Calculated properties

formula; symmetry; case; theory; remark; result; experiment
(10-1) triclinic Bi8SiF6 surface; #1; -; DFT (r2SCAN); perhaps lowered by a distortion; specific surface energy 0.19 J/m²; -
orthorhombic TaRe2B; #62; -; r²SCAN, with independent particles; -; "extinction coefficient κ of the film at a wavelength of 365 nm 3.27; 365 nm refractive index (RI) of the film 3.76"; -
hexagonal LuYO3; #194; -; DFT (r2SCAN); -; net magnetization 0.00 μB per atom; -
Na2Cu3(SeO3)4; P-1; -; r²SCAN+U; -; mean atomic volume 16.1 Å³/atom; -
tetragonal GaSe2; #80; -; DFT (r2SCAN); -; mean atomic volume 27.5 Å³/atom; -
orthorhombic NaGeB6; #74; -; r²SCAN with the gap of HSE06, with independent particles; -; "largest principal static electronic refractive index n(0) 2.79; WDD single-effective-oscillator energy Eo 6.2 eV"; -
CsKS; F-43m; -; r²SCAN+rVV10; -; E_form -1.09 eV atom⁻¹; -
tetragonal YAu2O4; #88; -; DFT (PBEsol); -; E_form -1.37 eV atom⁻¹; -
orthorhombic TiTaNiAl5; #25; -; DFT (r2SCAN); -; E_form -0.42 eV atom⁻¹; -
TmCuZnS3; R3m; -; hybrid DFT (HSE06); 4f levels left out; "theoretical smallest direct band-gap energy Eg,dir 2.71 eV; theoretical Eg (with SOC) 1.85 eV"; -
tetragonal Ga2GeTe; #122; temperature: 300, carriers: holes, doping: 19; AMSET in r²SCAN with spin-orbit coupling; -; AMSET thermopower at 300 K for 10¹⁹ cm⁻³ hole doping 220 μV K⁻¹; -
orthorhombic GaAlN2; #26; temperature: 300, bands: hse06, carriers: holes, doping: 19; r²SCAN's bands fitted to HSE06's (with spin-orbit coupling); -; Eg used (HSE06+SOC) 4.37 eV; -
monoclinic SiO2 (silica); #9; (112) surface; DFT (r2SCAN); may be polar; specific surface energy 1.81 J/m²; SiO2 (amorphous): mean surface energy = 0.259 J/m² (296 K, surface in air, HF solution calorimetry)
orthorhombic ScSe5; #63; -; Meep, on r²SCAN+rVV10; -; "wire-grid extinction ratio (ER) at λ = 365 nm 12.0 dB; WGP transmittance at 365 nm 65 %"; -
LaScTe6; Pmmn; -; r²SCAN+rVV10; -; "Ep,mid/Ep,max of the three principal plasma energies 1; solar absorptance of a flat surface 43 %; visible light transmittance of a film 10 nm thick 51 %; Q_LSP (−ε′/ε″) at 1064 nm 2.49; reflectivity at 1064 nm 70 %; polarization contrast in reflectance at 1064 nm 64 points"; -
orthorhombic Ca2LaInTe4; #65; -; DFT (r2SCAN); -; net magnetization 0.00 μB per atom; -